compound	system	theory	remark	result
amorphous gallium zinc oxide with an atomic Ga:Zn ratio of 1:5	O atom (of a hydroxyl; neighbours Zn at 2.00 Å (which has 4 O), Zn at 2.01 Å (4 O), Zn at 2.04 Å (4 O); H at 0.975 Å; 0.98 Å from the defect) at interstitial H (charge -1; as a hydroxyl; nearest metals Zn at 2.2 Å, Zn at 2.4 Å, Zn at 2.4 Å, Zn at 2.4 Å and Zn at 2.8 Å)	LAK on r²SCAN geometries	such values missed their lab check; a learned potential made the glass; it may ionize in a larger cell; metals trap two of the electrons, and in HSE06 such forms are almost never as stable as charge +1; includes a lasting rearrangement of the glass	oxygen-17 quadrupolar coupling C_Q -6.05 MHz; η<sub>Q</sub> 0.10
amorphous oxide with a metal composition of In:Ga:Zn = 3:1:1	O atom (bonded to 2 In and 1 Ga; 3.43 Å from the defect) at interstitial H (charge +1; as a hydroxyl; nearest metals Zn at 2.4 Å, In at 2.6 Å, In at 2.7 Å, In at 2.8 Å and In at 3.4 Å)	HSE06 on r²SCAN geometries	such values missed their lab check; a learned potential made the glass	oxygen-17 quadrupolar coupling C_Q 5.54 MHz